DFT-PBEsol run on MgLa2SnO6 in R-3, +2.4% uniaxial strain along [0001], other dimensions held finished: E(ε) − E(0) = 5.068 meV/atom, uniaxial normal stress (compression negative) = 5.146 GPa
r2SCAN+D4+SOC run on potassium thallium sulfide KTlS3 in Cmc21, no. 36, +1.12% shear strain between [001] and [010] finished: E(ε) − E(0) = 0.094 meV/atom, τ_shear = 0.102 GPa
SevenNet-0 (machine-learned potential) run on ordered ZnSe0.5Te0.5 in R3m, no. 160, +3% biaxial strain in the (0001) plane finished: E(ε) − E(0) = 12.07 meV/atom, mean in-plane normal stress in the tension-positive convention = 2.368 GPa
PET-OMat-S (machine-learned potential) run on Ti-Ag-Cu compound TiAgCu4 in F-43m, no. 216, +3% shear strain between [001] and [110] finished: E(ε) − E(0) = 2.624 meV/atom, τ_shear = 2.084 GPa
SevenNet-l3i5 (machine-learned potential) run on Nb-Mo-Co compound Nb2MoCo in P4/mmm, no. 123, +3.6% uniaxial strain along [001], other dimensions held finished: E(ε) − E(0) = 14.11 meV/atom, uniaxial normal stress (compression negative) = 7.538 GPa
rVV10 run on rhombohedral Bi2Te3 in R-3m, no. 166, -3.6% uniaxial strain along [1-100], other dimensions held finished: E(ε) − E(0) = 10.60 meV/atom, uniaxial normal stress (compression negative) = -2.709 GPa
Stillinger-Weber (force field) run on Hg3SeTe2 in I-4m2, no. 119, -1.5% uniaxial strain along [100] finished: E(ε) − E(0) = 0.973 meV/atom, uniaxial normal stress (compression negative) = -0.648 GPa
GFN1-xTB (tight binding) run on wurtzite AsB in P63mc, no. 186, -4.5% uniaxial strain along [0001], other dimensions held finished: E(ε) − E(0) = 37.30 meV/atom, uniaxial normal stress (compression negative) = -21.38 GPa